NbV5W4 [P4/mmm], (110)-oriented surface, d_slab = 8.6 Å | LDA (remark: doubtful: it includes the strain energy of another functional's geometry) | surface energy 3.10 J/m²
NaTaN2 [I-42d], neutral Ta self-interstitial (Ta_i), 32-atom host supercell, chemical potentials taken from the elemental phases | MACE-MPA-0 (machine-learned potential) | formation energy 2.97 eV
Pt2Zn4AlSi [P-6m2], (11-20)-oriented surface, d_slab = 10.4 Å | BLYP (remark: doubtful: it includes the strain energy of another functional's geometry) | surface energy 0.75 J/m²
AgCu2Al5 [Cm], Ge substituting for Al (next to 3 Ag, 5 Al and 5 Cu), 1 in 15 | PBEsol | density of states within about 0.4 eV of the Fermi level 0.292 states/eV per atom
ScRhNiZn [F-43m], neutral antisite Rh on the Sc sublattice (Rh_Sc), 32-site supercell | LDA | density of states within about 0.4 eV of the Fermi level 0.540 states/eV per atom
Sc3NiCu2 [Cmmm] | MACE-MPA-0 (machine-learned potential) | volume 16.8 Å³ per atom
Sr8Ag [I4/mmm], (100)-oriented surface, d_slab = 6.8 Å | TM | work function 2.73 eV
Y2Fe3Si [P6_3/mmc] | HSE06 | calculated band gap 0.00 eV
TiNbO4 [I4_1md] | HSE06 | density of states within about 0.4 eV of the Fermi level 0.474 states/eV per atom
Ca2RuZn6 [P-3m1] | PET-OMAD-S (machine-learned potential) | formation energy -0.19 eV per atom
ZnAl2SnO6 [R3], substitutional Ge on the Sn site (Ge_Sn), substitution level 1/4 | r²SCAN+rVV10 | calculated widest gap near the Fermi level 3.656 eV | calculated gap between filled and empty levels 3.656 eV
Sc8Ta [I4/mmm] | PBEsol | volume 22.5 Å³ per atom
Sc4PtIn3 [P4/mmm], (110) surface, 4.6 Å film | PBEsol | surface energy 1.13 J/m²
La4Y4Sc [I4/mmm] | HSE06 (remark: doubtful: it includes the strain energy of another functional's geometry) | formation energy 0.09 eV per atom
Sc4Ru3Ga [R-3m], neutral antisite Ru on the Sc sublattice (Ru_Sc) (next to 1 Ga, 7 Ru and 6 Sc), 32-atom host supercell, chemical potentials taken from the elemental phases | PBEsol | formation energy 2.14 eV
SnGeSi4 [P-3m1], neutral Si vacancy defect (Vac_Si) (site 3 of 4), 36-site supercell | PBEsol | density of states within about 0.4 eV of the Fermi level 0.198 states/eV per atom
Zn2Ge3O8 [C2/m] | PBEsol | formation energy -1.66 eV per atom
CaScCuSe3 [P2_1/m] | MACE-MPA-0 (machine-learned potential) (remark: without LO-TO splitting) | highest zone-center phonon 240 cm⁻¹
Pd5CdP [P4/mmm], As substituting for P, 1 in 4 | r2SCAN | lattice constant a 3.954 Å | lattice constant c 7.004 Å | mean distance from the doped site to its 8 nearest neighbours 2.475 Å | change in volume per atom 1.092 %
CaMgTi2O6 [R3], neutral O vacancy (4-fold site), 40-atom cell, from the pure elements | optB86b-vdW (remark: doubtful: it includes the strain energy of another functional's geometry) | formation energy 5.96 eV
Zr4AlGe7 [C2], neutral antisite Al on the Ge sublattice (Al_Ge) (site 2 of 5), 48-site supercell | r2SCAN | density of states within about 0.4 eV of the Fermi level 0.221 states/eV per atom
Ca6SnGeO2 [Pmma] | HSE06 | formation energy -1.65 eV per atom
AgRhAl4Cu4 [P4/m] | PBEsol | density 7.255 g/cm³ | mean distance to the nearest neighbour 2.546 Å | lattice constant a 6.601 Å | lattice constant c 3.009 Å | mean distance from Rh to its 12 nearest neighbours 2.682 Å | mean distance from Ag to its 12 nearest neighbours 2.764 Å
In3Ga5Se4S4 [P3m1], As substituting for Se (site 2 of 4), 1 in 12 | r²SCAN+D4 (remark: doubtful) | net spin moment of the cell 0.092 μB | largest spin moment on one atom 0.030 μB
Cu3AsSe4 [Pmn2_1], neutral antisite Cu on the As sublattice (Cu_As), 32-site supercell | HSE06 | density of states within about 0.4 eV of the Fermi level 0.305 states/eV per atom
Ag2MnCr2S6 [C2/m], (010)-oriented surface, d_slab = 15.4 Å | PBEsol | work function 4.96 eV
RbK4CuO2Se [P4/mmm], Ba substituting for Rb, 1 in 4 | PBEsol (remark: doubtful) | net spin moment of the cell 0.249 μB | largest spin moment on one atom 0.004 μB
InGa6As6Sb [Cm], neutral Ga vacancy defect (Vac_Ga) (site 3 of 6), 42-site supercell | HSE06 (remark: doubtful) | net spin moment of the cell 1 μB | largest spin moment on one atom 0.210 μB
Cs2K2CdP2 [R-3m], (11-20)-oriented surface, d_slab = 11.5 Å | HSE06 | calculated band gap 1.03 eV
HoRu2Si2 [I4/mmm] | PBEsol+SOC | density of states within about 0.2 eV of the Fermi level 1.148 states/eV per atom | largest spin moment on one atom 3.504 μB | largest orbital moment on one atom, in size 3.612 μB; vs experimental value: ordered moment = 9.25 μB (for Ho)
NbIr [Pmma] | HSE06 | density of states within about 0.4 eV of the Fermi level 0.709 states/eV per atom
TaNiAl2 [P4/mmm], (110) surface, 8.0 Å film | HSE06 | density of states within about 0.2 eV of the Fermi level 0.382 states/eV per atom